Relaxed structures from a DFT study of the reaction O-H* + TiCl4 → O-TiCl3* + HCl (first ligand exchange) on AlN(10-10), with one OH on each top Al and one H on each top N

They can include metastable forms, forms that only their symmetry keeps from distorting, and reference structures, such as a clean host or a free molecule. Many lattices were held, and may come from another functional. Learned potentials proposed many of the starting structures, and made any amorphous part.

A slab (48 Al, 4 Cl, 24 H, 48 N, 12 O and 1 Ti atoms), relaxed in r2SCAN+rVV10 with the first 66 atoms held:
137
Lattice="10.556 0 0 -4.6852 8.7729 0 0 0 30" pbc="T T F"
H 3.759 1.331 6
H 6.495 2.793 6.001
H -1.322 4.256 6
H 1.415 5.717 6.001
H 4.154 7.18 6
H -3.665 8.642 6.001
O 1.744 0.235 6.521
O 4.482 1.697 6.521
O 7.219 3.159 6.521
O -0.599 4.622 6.521
O 2.139 6.083 6.521
O 4.877 7.546 6.521
H 8.129 1.276 7.295
H 0.311 2.738 7.295
H 3.049 4.2 7.295
H 5.787 5.662 7.295
H -2.032 7.125 7.295
H 0.706 8.587 7.295
Al 1.382 0.71 8.15
N 8.305 0.917 8.241
Al 4.12 2.172 8.15
N 0.487 2.38 8.241
Al 6.857 3.634 8.15
N 3.225 3.842 8.241
Al -0.961 5.096 8.15
N 5.963 5.304 8.241
Al 1.777 6.558 8.15
N -1.856 6.766 8.241
Al 4.515 8.021 8.15
N 0.882 8.228 8.241
Al 6.636 0.75 9.088
N 3.014 0.944 9.072
Al -1.182 2.212 9.088
N 5.751 2.406 9.072
Al 1.556 3.675 9.088
N 8.489 3.868 9.072
Al 4.293 5.137 9.088
N 0.671 5.33 9.072
Al -3.525 6.599 9.088
N 3.409 6.792 9.072
Al -0.787 8.061 9.088
N -4.409 8.254 9.072
Al 0 -0.001 10.861
N 6.924 0.212 10.868
Al 2.738 1.462 10.861
N -0.894 1.675 10.868
Al 5.475 2.924 10.861
N 1.844 3.137 10.868
Al -2.343 4.386 10.861
N 4.582 4.599 10.868
Al 0.395 5.848 10.861
N -3.237 6.061 10.868
Al 3.133 7.31 10.861
N -0.499 7.523 10.868
Al 5.278 0.001 11.768
N 1.645 0.212 11.762
Al 8.015 1.463 11.768
N 4.383 1.675 11.762
Al 0.197 2.925 11.768
N 7.121 3.137 11.762
Al 2.935 4.387 11.768
N -0.697 4.599 11.762
Al 5.673 5.849 11.768
N 2.041 6.061 11.762
Al -2.145 7.311 11.768
N 4.778 7.523 11.762
Al 4.106 2.193 13.55
Al 1.368 0.733 13.553
N 8.293 0.945 13.561
N 0.474 2.406 13.561
Al 6.845 3.654 13.55
N 3.214 3.868 13.553
Al -0.973 5.117 13.55
N 5.952 5.33 13.554
Al 1.764 6.58 13.55
N -1.869 6.791 13.554
Al 4.5 8.043 13.553
N 0.869 8.253 13.553
N 5.752 2.405 14.448
N -2.065 3.866 14.446
Al 4.304 5.119 14.448
N 0.673 5.33 14.448
Al -3.516 6.583 14.447
Al -0.777 8.042 14.448
Al 6.643 0.729 14.456
N 3.016 0.943 14.451
Al -1.171 2.192 14.468
Al 1.571 3.657 14.455
N 3.409 6.791 14.451
N -4.41 8.257 14.456
Al -0.014 0.026 16.242
N 6.908 0.201 16.238
Al 2.732 1.486 16.233
Al 5.466 2.944 16.228
N 1.862 3.144 16.238
Al -2.349 4.399 16.224
N 4.591 4.605 16.232
Al 0.384 5.866 16.228
N -3.236 6.06 16.236
Al 3.116 7.329 16.234
N -0.509 7.518 16.232
N -0.896 1.678 16.269
N 1.662 0.193 17.073
N 4.404 1.649 17.078
N 7.132 3.113 17.058
N -0.683 4.576 17.059
Al 5.683 5.845 17.12
N 2.051 6.03 17.079
Al -2.147 7.301 17.121
N 4.785 7.499 17.074
Al 8.002 1.436 17.169
Al 0.228 2.92 17.169
Al 2.961 4.371 17.167
Al 0.591 8.743 17.166
H 1.476 0.495 18.042
H 4.228 2.003 18.027
H 7.024 3.422 18.034
H -0.879 4.837 18.035
H 1.854 6.372 18.029
H 4.639 7.82 18.043
O 8.024 0.802 18.773
O 0.745 2.547 18.771
O 3.515 3.99 18.771
O 6.025 5.375 18.792
O -1.946 6.757 18.792
O 0.601 8.074 18.772
H 5.265 4.907 19.196
H -1.134 7.128 19.197
H 2.877 3.696 19.43
H 1.204 8.441 19.427
H 8.301 1.305 19.544
H 0.176 2.59 19.544
Cl -2.115 3.976 20.032
Cl 6.231 8.094 20.127
Ti -3.241 6.07 20.367
Cl 5.855 5.189 21.788
Cl -1.707 6.799 21.795

A slab (48 Al, 24 H, 48 N and 12 O atoms), relaxed in r2SCAN+rVV10 with the first 66 atoms held:
132
Lattice="10.556 0 0 -4.6852 8.7729 0 0 0 30" pbc="T T F"
H 3.759 1.331 6
H 6.495 2.793 6.001
H -1.322 4.256 6
H 1.415 5.717 6.001
H 4.154 7.18 6
H -3.665 8.642 6.001
O 1.744 0.235 6.521
O 4.482 1.697 6.521
O 7.219 3.159 6.521
O -0.599 4.622 6.521
O 2.139 6.083 6.521
O 4.877 7.546 6.521
H 8.129 1.276 7.295
H 0.311 2.738 7.295
H 3.048 4.2 7.295
H 5.787 5.662 7.295
H -2.032 7.125 7.295
H 0.706 8.587 7.295
Al 1.382 0.71 8.15
N 8.305 0.917 8.241
Al 4.12 2.172 8.15
N 0.487 2.38 8.241
Al 6.857 3.634 8.15
N 3.225 3.842 8.241
Al -0.961 5.096 8.15
N 5.963 5.304 8.241
Al 1.777 6.558 8.15
N -1.856 6.766 8.241
Al 4.515 8.02 8.15
N 0.882 8.228 8.241
Al 6.636 0.75 9.088
N 3.014 0.944 9.072
Al -1.182 2.212 9.088
N 5.751 2.406 9.072
Al 1.556 3.675 9.088
N 8.489 3.868 9.072
Al 4.293 5.137 9.088
N 0.671 5.33 9.072
Al -3.525 6.599 9.088
N 3.409 6.792 9.072
Al -0.787 8.061 9.088
N -4.409 8.254 9.072
N 6.924 0.212 10.868
Al 2.738 1.462 10.861
N -0.894 1.675 10.868
Al 5.475 2.924 10.861
N 1.844 3.137 10.868
Al -2.343 4.386 10.861
N 4.582 4.599 10.868
Al 0.395 5.848 10.861
N -3.237 6.061 10.868
Al 3.133 7.31 10.861
N -0.499 7.523 10.868
Al -4.685 8.772 10.861
Al 5.278 0 11.768
N 1.645 0.212 11.762
Al 8.015 1.463 11.768
N 4.383 1.674 11.762
Al 0.197 2.925 11.768
N 7.121 3.137 11.762
Al 2.935 4.387 11.768
N -0.697 4.599 11.762
Al 5.673 5.849 11.768
N 2.041 6.061 11.762
Al -2.145 7.311 11.768
N 4.778 7.523 11.762
Al 4.106 2.194 13.548
Al 1.763 6.581 13.55
Al 1.366 0.73 13.552
N 8.296 0.945 13.557
N 0.471 2.403 13.556
Al 6.844 3.657 13.551
N 3.211 3.867 13.552
Al -0.976 5.119 13.551
N 5.952 5.332 13.559
N -1.872 6.791 13.559
Al 4.503 8.043 13.552
N 0.872 8.255 13.553
N 3.014 0.944 14.445
N 5.753 2.404 14.446
Al 4.301 5.12 14.448
N 0.673 5.328 14.445
Al -0.775 8.044 14.449
Al 6.649 0.732 14.453
Al -1.172 2.193 14.461
Al 1.565 3.655 14.45
N -2.066 3.869 14.453
Al -3.514 6.579 14.471
N 3.41 6.795 14.45
N 6.146 8.254 14.46
Al -0.009 0.017 16.242
N 6.934 0.218 16.241
Al 2.728 1.48 16.224
Al 5.46 2.951 16.221
N 1.839 3.133 16.233
Al -2.354 4.411 16.233
N 4.57 4.599 16.225
Al 0.381 5.871 16.222
Al 3.123 7.329 16.231
N -0.491 7.53 16.225
N 9.657 1.674 16.256
N 7.316 6.064 16.27
N 1.665 0.186 17.078
N 4.4 1.65 17.069
N 7.128 3.121 17.077
N -0.683 4.574 17.074
N 2.051 6.034 17.069
N 4.787 7.5 17.094
Al 8.015 1.457 17.163
Al 0.213 2.91 17.16
Al 2.944 4.364 17.151
Al 5.672 5.814 17.18
Al -2.116 7.291 17.18
Al 0.606 8.752 17.15
H 1.501 0.54 18.028
H 4.215 2.007 18.015
H 6.91 3.52 18.003
H -0.877 4.953 18.012
H 1.852 6.375 18.017
H 4.618 7.814 18.057
O 8.239 0.936 18.817
O 0.626 2.46 18.789
O 3.271 3.869 18.783
O 5.887 5.21 18.781
O -1.752 6.777 18.783
O 0.828 8.199 18.784
H 5.106 4.824 19.199
H -0.997 7.199 19.213
H 2.529 3.482 19.265
H 1.585 8.559 19.259
H -0.038 2.077 19.368
H 8.057 1.512 19.561

A slab (48 Al, 3 Cl, 23 H, 48 N, 12 O and 1 Ti atoms), relaxed in r2SCAN+rVV10 with the first 66 atoms held:
135
Lattice="10.556 0 0 -4.6852 8.7729 0 0 0 30" pbc="T T F"
H 3.759 1.331 6
H 6.495 2.793 6.001
H -1.322 4.256 6
H 1.415 5.717 6.001
H 4.154 7.18 6
H -3.665 8.642 6.001
O 1.744 0.235 6.521
O 4.482 1.697 6.521
O 7.219 3.159 6.521
O -0.599 4.622 6.521
O 2.139 6.083 6.521
O 4.877 7.546 6.521
H 8.129 1.276 7.295
H 0.311 2.738 7.295
H 3.049 4.2 7.295
H 5.787 5.662 7.295
H -2.032 7.125 7.295
H 0.706 8.587 7.295
Al 1.382 0.71 8.15
N 8.305 0.917 8.241
Al 4.12 2.172 8.15
N 0.487 2.38 8.241
Al 6.857 3.634 8.15
N 3.225 3.842 8.241
Al -0.961 5.096 8.15
N 5.963 5.304 8.241
Al 1.777 6.558 8.15
N -1.856 6.766 8.241
Al 4.515 8.021 8.15
N 0.882 8.228 8.241
Al 6.636 0.75 9.088
N 3.014 0.944 9.072
Al -1.182 2.212 9.088
N 5.751 2.406 9.072
Al 1.556 3.675 9.088
N 8.489 3.868 9.072
Al 4.293 5.137 9.088
N 0.671 5.33 9.072
Al -3.525 6.599 9.088
N 3.409 6.792 9.072
Al -0.787 8.061 9.088
N -4.409 8.254 9.072
Al 0 -0.001 10.861
N 6.924 0.212 10.868
Al 2.738 1.462 10.861
N -0.894 1.675 10.868
Al 5.475 2.924 10.861
N 1.844 3.137 10.868
Al -2.343 4.386 10.861
N 4.582 4.599 10.868
Al 0.395 5.848 10.861
N -3.237 6.061 10.868
Al 3.133 7.31 10.861
N -0.499 7.523 10.868
Al 5.278 0.001 11.768
N 1.645 0.212 11.762
Al 8.015 1.463 11.768
N 4.383 1.675 11.762
Al 0.197 2.925 11.768
N 7.121 3.137 11.762
Al 2.935 4.387 11.768
N -0.697 4.599 11.762
Al 5.673 5.849 11.768
N 2.041 6.061 11.762
Al -2.145 7.311 11.768
N 4.778 7.523 11.762
N 0.875 8.254 13.55
Al 1.366 0.732 13.551
N 8.294 0.944 13.556
Al 4.107 2.196 13.551
N 0.471 2.405 13.556
Al 6.845 3.656 13.553
N 3.213 3.869 13.557
Al -0.974 5.117 13.552
N 5.951 5.33 13.557
Al 1.766 6.579 13.551
N -1.87 6.791 13.554
Al 4.501 8.042 13.553
N 3.014 0.943 14.445
N 0.673 5.328 14.447
Al -0.773 8.045 14.434
Al 6.648 0.732 14.452
Al 9.382 2.194 14.46
N 5.753 2.406 14.453
Al 1.565 3.654 14.454
N -2.066 3.87 14.457
Al 4.305 5.118 14.46
Al 7.04 6.579 14.455
N 3.41 6.792 14.454
N 6.147 8.254 14.455
Al 10.539 0.026 16.235
N 6.921 0.208 16.238
Al 2.725 1.49 16.226
N 9.648 1.674 16.248
Al 5.464 2.948 16.236
N 1.837 3.136 16.236
Al -2.35 4.403 16.241
N 4.588 4.605 16.246
Al 0.395 5.86 16.228
N -3.232 6.063 16.248
Al 3.125 7.326 16.237
N -0.487 7.521 16.211
N 1.66 0.19 17.068
N 4.396 1.648 17.067
N 7.135 3.113 17.085
N -0.678 4.575 17.082
N 2.059 6.033 17.079
Al -2.126 7.312 17.101
N 4.796 7.5 17.084
Al 0.592 8.761 17.119
Al 8.014 1.438 17.17
Al 0.208 2.895 17.173
Al 2.946 4.357 17.166
Al 5.685 5.83 17.18
H 1.486 0.534 18.024
H 4.187 1.966 18.026
H 6.928 3.46 18.032
H 4.588 7.843 18.031
H -0.82 4.882 18.052
H 1.868 6.3 18.054
O -1.706 6.907 18.746
O 8.085 0.799 18.784
O 0.33 2.27 18.776
O 3.1 3.729 18.758
O 5.886 5.242 18.791
O 0.788 8.232 18.791
H 1.583 8.598 19.221
H 8.712 1.18 19.41
H 0.972 2.653 19.386
H 3.685 4.124 19.411
H 6.399 5.666 19.485
Ti -0.756 7.398 20.121
Cl 3.521 0.818 20.518
Cl 0.888 5.847 20.458
Cl -2.065 6.629 21.759

A slab (48 Al, 3 Cl, 23 H, 48 N, 12 O and 1 Ti atoms), relaxed in r2SCAN+rVV10 with the first 66 atoms held:
135
Lattice="10.556 0 0 -4.6852 8.7729 0 0 0 30" pbc="T T F"
H 3.759 1.331 6
H 6.495 2.793 6.001
H -1.322 4.256 6
H 1.415 5.717 6.001
H 4.154 7.18 6
H -3.665 8.642 6.001
O 1.744 0.235 6.521
O 4.482 1.697 6.521
O 7.219 3.159 6.521
O -0.599 4.622 6.521
O 2.139 6.083 6.521
O 4.877 7.546 6.521
H 8.129 1.276 7.295
H 0.311 2.738 7.295
H 3.049 4.2 7.295
H 5.787 5.662 7.295
H -2.032 7.125 7.295
H 0.706 8.587 7.295
Al 1.382 0.71 8.15
N 8.305 0.917 8.241
Al 4.12 2.172 8.15
N 0.487 2.38 8.241
Al 6.857 3.634 8.15
N 3.225 3.842 8.241
Al -0.961 5.096 8.15
N 5.963 5.304 8.241
Al 1.777 6.558 8.15
N -1.856 6.766 8.241
Al 4.515 8.021 8.15
N 0.882 8.228 8.241
Al 6.636 0.75 9.088
N 3.014 0.944 9.072
Al -1.182 2.212 9.088
N 5.751 2.406 9.072
Al 1.556 3.675 9.088
N 8.489 3.868 9.072
Al 4.293 5.137 9.088
N 0.671 5.33 9.072
Al -3.525 6.599 9.088
N 3.409 6.792 9.072
Al -0.787 8.061 9.088
N -4.409 8.254 9.072
Al 0 -0.001 10.861
N 6.924 0.212 10.868
Al 2.738 1.462 10.861
N -0.894 1.675 10.868
Al 5.475 2.924 10.861
N 1.844 3.137 10.868
Al -2.343 4.386 10.861
N 4.582 4.599 10.868
Al 0.395 5.848 10.861
N -3.237 6.061 10.868
Al 3.133 7.31 10.861
N -0.499 7.523 10.868
Al 5.278 0.001 11.768
N 1.645 0.212 11.762
Al 8.015 1.463 11.768
N 4.383 1.675 11.762
Al 0.197 2.925 11.768
N 7.121 3.137 11.762
Al 2.935 4.387 11.768
N -0.697 4.599 11.762
Al 5.673 5.849 11.768
N 2.041 6.061 11.762
Al -2.145 7.311 11.768
N 4.778 7.523 11.762
Al 1.765 6.579 13.55
Al 1.367 0.732 13.554
N 8.296 0.944 13.554
Al 4.106 2.196 13.552
N 0.473 2.405 13.559
Al 6.846 3.656 13.553
N 3.209 3.867 13.556
Al -0.974 5.117 13.551
N 5.954 5.331 13.555
N -1.868 6.792 13.556
Al 4.504 8.043 13.552
N 0.872 8.254 13.551
Al 6.649 0.733 14.446
N 5.753 2.404 14.449
Al 4.305 5.119 14.449
N 0.672 5.327 14.448
N 3.411 6.793 14.446
Al -0.775 8.046 14.44
N 3.013 0.946 14.455
Al 9.383 2.192 14.461
Al 1.566 3.653 14.462
N -2.064 3.869 14.455
Al -3.513 6.579 14.459
N -4.407 8.253 14.457
Al 10.541 0.017 16.241
N 6.923 0.209 16.23
Al 2.725 1.487 16.239
N 9.652 1.669 16.248
Al 5.469 2.95 16.231
Al -2.352 4.404 16.238
N 4.585 4.599 16.221
Al 0.389 5.865 16.226
Al 3.126 7.327 16.227
N -0.49 7.526 16.221
N 1.837 3.137 16.258
N -3.227 6.065 16.253
N 1.657 0.188 17.085
N 4.398 1.655 17.076
N 7.14 3.109 17.076
N -0.682 4.581 17.082
N 2.055 6.038 17.062
Al -2.128 7.307 17.127
N 4.792 7.489 17.08
Al 0.599 8.766 17.114
Al 8.014 1.438 17.166
Al 0.194 2.899 17.175
Al 2.959 4.377 17.156
Al 5.685 5.816 17.174
H 1.489 0.522 18.044
H 4.22 1.953 18.047
H 6.941 3.49 18.015
H 1.875 6.303 18.041
H 4.598 7.82 18.033
H -0.831 4.888 18.051
O 8.052 0.78 18.779
O 0.25 2.264 18.779
O 3.392 3.951 18.771
O 6.075 5.282 18.76
O -1.648 6.94 18.771
O 0.861 8.262 18.794
H 1.688 8.639 19.164
H 5.357 4.919 19.292
H 8.67 1.157 19.414
H 0.665 2.689 19.533
H 2.847 4.148 19.537
Ti -0.639 7.449 20.08
Cl 0.963 5.739 20.271
Cl 3.514 0.878 20.388
Cl -1.69 6.761 21.906

A slab (48 Al, 3 Cl, 23 H, 48 N, 12 O and 1 Ti atoms), relaxed in r2SCAN+rVV10 with the first 66 atoms held:
135
Lattice="10.556 0 0 -4.6852 8.7729 0 0 0 30" pbc="T T F"
H 3.759 1.331 6
H 6.495 2.793 6.001
H -1.322 4.256 6
H 1.415 5.717 6.001
H 4.154 7.18 6
H -3.665 8.642 6.001
O 1.744 0.235 6.521
O 4.482 1.697 6.521
O 7.219 3.159 6.521
O -0.599 4.622 6.521
O 2.139 6.083 6.521
O 4.877 7.546 6.521
H 8.129 1.276 7.295
H 0.311 2.738 7.295
H 3.048 4.2 7.295
H 5.787 5.662 7.295
H -2.032 7.125 7.295
H 0.706 8.587 7.295
Al 1.382 0.71 8.15
N 8.305 0.917 8.241
Al 4.12 2.172 8.15
N 0.487 2.38 8.241
Al 6.857 3.634 8.15
N 3.225 3.842 8.241
Al -0.961 5.096 8.15
N 5.963 5.304 8.241
Al 1.777 6.558 8.15
N -1.856 6.766 8.241
Al 4.515 8.02 8.15
N 0.882 8.228 8.241
Al 6.636 0.75 9.088
N 3.014 0.944 9.072
Al -1.182 2.212 9.088
N 5.751 2.406 9.072
Al 1.556 3.675 9.088
N 8.489 3.868 9.072
Al 4.293 5.137 9.088
N 0.671 5.33 9.072
Al -3.525 6.599 9.088
N 3.409 6.792 9.072
Al -0.787 8.061 9.088
N -4.409 8.254 9.072
N 6.924 0.212 10.868
Al 2.738 1.462 10.861
N -0.894 1.675 10.868
Al 5.475 2.924 10.861
N 1.844 3.137 10.868
Al -2.343 4.386 10.861
N 4.582 4.599 10.868
Al 0.395 5.848 10.861
N -3.237 6.061 10.868
Al 3.133 7.31 10.861
N -0.499 7.523 10.868
Al -4.685 8.772 10.861
Al 5.278 0 11.768
N 1.645 0.212 11.762
Al 8.015 1.463 11.768
N 4.383 1.674 11.762
Al 0.197 2.925 11.768
N 7.121 3.137 11.762
Al 2.935 4.387 11.768
N -0.697 4.599 11.762
Al 5.673 5.849 11.768
N 2.041 6.061 11.762
Al -2.145 7.311 11.768
N 4.778 7.523 11.762
Al 1.366 0.732 13.551
N 8.293 0.944 13.556
Al 4.107 2.196 13.55
N 0.471 2.405 13.556
Al 6.844 3.656 13.554
N 3.213 3.869 13.557
Al -0.975 5.117 13.552
N 5.951 5.33 13.557
Al 1.766 6.579 13.551
N -1.87 6.791 13.554
Al 4.501 8.042 13.553
N 0.875 8.254 13.55
N 3.014 0.943 14.445
N 0.672 5.328 14.447
Al -0.773 8.045 14.435
Al 6.648 0.732 14.452
Al 9.382 2.194 14.46
N 5.753 2.406 14.453
Al 1.565 3.654 14.453
N -2.066 3.87 14.457
Al 4.305 5.118 14.46
Al 7.04 6.579 14.456
N 3.41 6.792 14.454
N 6.147 8.254 14.455
Al 10.539 0.026 16.234
N 6.921 0.208 16.239
Al 2.724 1.49 16.224
N 9.649 1.674 16.247
Al 5.463 2.948 16.235
N 1.837 3.137 16.235
Al -2.351 4.404 16.242
N 4.588 4.605 16.246
Al 0.395 5.86 16.228
Al 3.124 7.326 16.237
N -0.487 7.521 16.213
N -3.231 6.064 16.25
N 1.659 0.191 17.067
N 4.395 1.648 17.066
N 7.133 3.113 17.084
N -0.679 4.576 17.083
N 2.06 6.032 17.079
Al -2.126 7.315 17.104
N 4.795 7.5 17.084
Al 0.592 8.761 17.119
Al 8.014 1.439 17.169
Al 0.208 2.896 17.172
Al 2.946 4.357 17.166
Al 5.685 5.831 17.181
H 1.482 0.539 18.021
H 4.185 1.97 18.024
H 6.927 3.458 18.032
H 4.588 7.844 18.031
H -0.818 4.88 18.053
H 1.868 6.297 18.055
O 8.089 0.802 18.784
O 0.337 2.275 18.776
O 3.105 3.723 18.756
O 5.884 5.242 18.791
O -1.707 6.924 18.753
O 0.79 8.233 18.791
H 1.584 8.602 19.222
H 8.72 1.185 19.405
H 0.981 2.662 19.382
H 3.692 4.119 19.406
H 6.396 5.664 19.486
Ti -0.739 7.387 20.126
Cl 0.901 5.823 20.423
Cl 3.577 0.799 20.589
Cl -2.031 6.596 21.768

A slab (48 Al, 3 Cl, 23 H, 48 N, 12 O and 1 Ti atoms), relaxed in r2SCAN+rVV10 with the first 66 atoms held:
135
Lattice="10.556 0 0 -4.6852 8.7729 0 0 0 30" pbc="T T F"
H 3.759 1.331 6
H 6.495 2.793 6.001
H -1.322 4.256 6
H 1.415 5.717 6.001
H 4.154 7.18 6
H -3.665 8.642 6.001
O 1.744 0.235 6.521
O 4.482 1.697 6.521
O 7.219 3.159 6.521
O -0.599 4.622 6.521
O 2.139 6.083 6.521
O 4.877 7.546 6.521
H 8.129 1.276 7.295
H 0.311 2.738 7.295
H 3.048 4.2 7.295
H 5.787 5.662 7.295
H -2.032 7.125 7.295
H 0.706 8.587 7.295
Al 1.382 0.71 8.15
N 8.305 0.917 8.241
Al 4.12 2.172 8.15
N 0.487 2.38 8.241
Al 6.857 3.634 8.15
N 3.225 3.842 8.241
Al -0.961 5.096 8.15
N 5.963 5.304 8.241
Al 1.777 6.558 8.15
N -1.856 6.766 8.241
Al 4.515 8.02 8.15
N 0.882 8.228 8.241
Al 6.636 0.75 9.088
N 3.014 0.944 9.072
Al -1.182 2.212 9.088
N 5.751 2.406 9.072
Al 1.556 3.675 9.088
N 8.489 3.868 9.072
Al 4.293 5.137 9.088
N 0.671 5.33 9.072
Al -3.525 6.599 9.088
N 3.409 6.792 9.072
Al -0.787 8.061 9.088
N -4.409 8.254 9.072
N 6.924 0.212 10.868
Al 2.738 1.462 10.861
N -0.894 1.675 10.868
Al 5.475 2.924 10.861
N 1.844 3.137 10.868
Al -2.343 4.386 10.861
N 4.582 4.599 10.868
Al 0.395 5.848 10.861
N -3.237 6.061 10.868
Al 3.133 7.31 10.861
N -0.499 7.523 10.868
Al -4.685 8.772 10.861
Al 5.278 0 11.768
N 1.645 0.212 11.762
Al 8.015 1.463 11.768
N 4.383 1.674 11.762
Al 0.197 2.925 11.768
N 7.121 3.137 11.762
Al 2.935 4.387 11.768
N -0.697 4.599 11.762
Al 5.673 5.849 11.768
N 2.041 6.061 11.762
Al -2.145 7.311 11.768
N 4.778 7.523 11.762
Al 1.764 6.579 13.55
Al 1.366 0.732 13.554
N 8.295 0.944 13.554
Al 4.105 2.196 13.552
N 0.472 2.405 13.559
Al 6.845 3.656 13.553
N 3.209 3.867 13.555
Al -0.974 5.117 13.552
N 5.954 5.331 13.555
N -1.869 6.792 13.556
Al 4.503 8.043 13.552
N 0.872 8.254 13.551
Al 6.649 0.733 14.446
N 5.753 2.404 14.449
Al 4.305 5.119 14.448
N 0.672 5.327 14.448
N 3.41 6.793 14.446
Al -0.776 8.046 14.44
N 3.012 0.946 14.454
Al 9.382 2.192 14.461
Al 1.565 3.653 14.462
N -2.065 3.869 14.456
Al -3.513 6.579 14.46
N -4.408 8.253 14.457
Al 10.54 0.018 16.241
N 6.923 0.21 16.229
Al 2.724 1.487 16.239
N 9.651 1.669 16.249
Al 5.468 2.95 16.23
Al -2.352 4.404 16.239
N 4.584 4.599 16.221
Al 0.389 5.866 16.225
Al 3.125 7.327 16.228
N -0.491 7.527 16.221
N 1.835 3.137 16.257
N -3.227 6.066 16.254
N 1.657 0.188 17.085
N 4.397 1.656 17.074
N 7.138 3.11 17.078
N -0.681 4.581 17.082
N 2.054 6.038 17.062
Al -2.128 7.308 17.128
N 4.792 7.49 17.08
Al 0.598 8.768 17.112
Al 8.013 1.438 17.167
Al 0.194 2.9 17.175
Al 2.958 4.376 17.156
Al 5.685 5.817 17.174
H 1.488 0.523 18.044
H 4.219 1.953 18.045
H 6.938 3.49 18.016
H 1.875 6.302 18.041
H 4.598 7.819 18.034
H -0.829 4.888 18.051
O 8.047 0.778 18.781
O 0.249 2.265 18.779
O 3.389 3.952 18.77
O 6.069 5.282 18.762
O -1.644 6.941 18.771
O 0.863 8.267 18.792
H 1.694 8.641 19.157
H 5.349 4.922 19.292
H 8.664 1.153 19.418
H 0.67 2.683 19.533
H 2.838 4.136 19.535
Ti -0.636 7.458 20.078
Cl 0.97 5.752 20.281
Cl 3.51 0.89 20.372
Cl -1.682 6.784 21.911
